DFT (LDA) run on ordered InTe0.5S0.5, atomically thin sheet (remark: doubtful: it includes the strain energy of another functional's geometry) finished: energy of mixing from InS and InTe as such sheets = 4.772 meV/atom
PBE+D3(BJ) run on ordered InTe0.25S0.75, atomically thin sheet finished: energy of mixing from InS and InTe as such sheets = 6.708 meV/atom